At the HSE06 level, substitutional germanium on the arsenic site (site 4 of 4) in InGa₆As₇ (space group I4̄m2) (1 in every 35 substituted) (remark: doubtful: it includes the strain energy of another functional's geometry) shows an energy of substitution of 1.68 eV.
At the PBEsol level, substitutional hafnium on the zirconium site in Tl₂PbZrSe₄ (space group C2/c) (1 in every 4 substituted) shows an energy of substitution of 0.09 eV.
At the r2SCAN level, Hf substituting for Ti in Ti2InS (space group R-3m) (1 in 14) shows an energy of substitution of 0.19 eV.
According to r2SCAN+SOC, substitutional yttrium on the zirconium site (15-fold site) in Zr₃Pd₂Zn₇ (space group C2/m) (1 in every 9 substituted) (remark: doubtful: it includes the strain energy of another functional's geometry) has an energy of substitution of -0.05 eV.
According to PET-OMat-S (machine-learned potential), Cd substituting for Pd in CaPd4Sn2 (space group I4/mcm) (1 in 16) has an energy of substitution of 0.67 eV.
According to HSE06, Te substituting for P (site 1 of 2) in CaP (space group P-62m) (1 in 18) (remark: doubtful: it includes the strain energy of another functional's geometry) has an energy of substitution of 0.77 eV.
At the PBEsol level, substitutional magnesium on the scandium site (14-fold site) in Sc₃VRu₄ (space group P4/mmm) (1 in every 12 substituted) shows an energy of substitution of 1.33 eV.
According to r2SCAN, substitutional lead on the iridium site in IrCuAl₂ (space group Cmme) (1 in every 8 substituted) (remark: doubtful: two programs disagree under PBEsol) has an energy of substitution of 7.05 eV.